Simulation summary

According to DFT (r2SCAN), FeRu (Cm) ((001) in-plane biaxial strain of +1%) (remark: doubtful) has a N(E) within ~0.2 eV of E_F of 1.418 states/eV per atom.

According to PET-MAD-S 1.6 (machine-learned potential), ordered In0.125Ga0.75Sc0.125N (P-42m) has a formation enthalpy of -0.71 eV/atom.

At the DFT-PBEsol level, Ag2NiSn (P4/nmm) (-4.5% biaxial strain in the (001) plane) shows a strain component in the direction normal to (001) of 8.446 %.

According to DFT-PBE, Mn2Ti2Fe4Ge7 (I4/mmm) has a mean atomic volume of 14.1 Å^3/atom.

At the PET-OMAD-S (machine-learned potential) level, SbNb2AsO10 (Pm) (+2.4% biaxial strain in the (001) plane) shows a mean atomic volume of 13.7 Å^3/atom.

At the rVV10 level, Pb4NF4Cl (Cm) (lattice parameters set to Sn4NF4Cl values) shows a theoretical minimum vertical band gap of 1.554 eV.

According to DFT-PBE, rock-salt AlN ((111) in-plane biaxial strain of +1.6%) has a theoretical electronic band gap of 4.21 eV. When unstrained AlN (wurtzite, P63mc) is measured, the band gap is 6.2 eV (300 K, direct).

According to SevenNet-0 (machine-learned potential), B20 RuSi has a mean atomic volume of 13.0 Å^3/atom.

At the LAK level, ordered Ba0.5Sr0.5RuO3 (Imm2) shows a N(E) within ~0.2 eV of E_F of 0.284 states/eV per atom, a spin polarization around the Fermi energy of -81.96 % and a largest atomic spin magnetic moment of 1.434 μB.

At the SCAN level, ZrWSSe3 (P3m1) (remark: doubtful) shows a N(E) within ~0.2 eV of E_F of 0.200 states/eV per atom.

According to DFT-PBEsol, AlCr2SbSe6 (R3) has a mean atomic volume of 22.9 Å^3/atom.

According to PET-OMat-S (machine-learned potential), RuNi (P4/mmm) has a formation enthalpy of 0.17 eV/atom.